Computed values

compound; space group; method; formation enthalpy [eV/atom]
Li₂NbOF₅; Cm; r2SCAN+rVV10; -3.3